Calculated properties

| Crystal | Case | Theory | Remark | Fixed-geometry -1 → 0 level above the valence-band edge of 4H-SiC [eV] | Relaxation energy after the vertical transition from charge -1 to 0 [eV] | Mass-weighted structural difference between the equilibrium geometries in charge states 0 and -1 [amu^½ Å] |
|---|---|---|---|---|---|---|
| C_Si near the SiO2/4H-SiC polar-face interfaces (model 3) | amorphous SiO2 on 4H-SiC(0001) (Si face), interface no. 1, 1.7 Å from the interface into the SiO2, site with 4 O nearest neighbours | HSE06 hybrid DFT | one site in one model; one charge is only metastable; this method missed its lab check; includes rebonding | 0.74 | 3.60 | 14.2 |